{"formula": "T-phase (P42/nmc) ZrO2 (001) film with 6 layers of metal ions and vacuum on both sides", "case": "reference cell for hkl: 3.6 × 3.6 × 5.2 Å, adsorbate loading per face: 2 H2O per 26 Å²", "xc": "r2SCAN+rVV10", "remark": "not checked against measurements; the film left that phase as it relaxed, and what it became depends on the search", "effective coordination number (ECN) in cation layer 1 from the surface, top and bottom averaged": 6.5, "effective coordination number (ECN) in cation layer 2 from the surface, top and bottom averaged": 6.6, "effective coordination number (ECN) in cation layer 3 from the surface, top and bottom averaged": 6.6}
{"formula": "nonpolar o-phase (Pbcn) Hf0.5Zr0.5O2 (110) film with 6 layers of metal ions and vacuum on both sides", "case": "clean slab, Hf and Zr on alternating planes, indexed to a 5.0 × 5.7 × 5.2 Å bulk cell", "xc": "r2SCAN+rVV10", "remark": "not checked against measurements", "effective coordination number (ECN) in cation layer 1 from the surface, top and bottom averaged": 5.3, "effective coordination number (ECN) in cation layer 2 from the surface, top and bottom averaged": 5.9, "effective coordination number (ECN) in cation layer 3 from the surface, top and bottom averaged": 5.8}